1. BaNb2O6 [Pmma]: r2SCAN nearest neighbours (Nb–O) 1.94 Å, nearest neighbours (Ba–O) 2.80 Å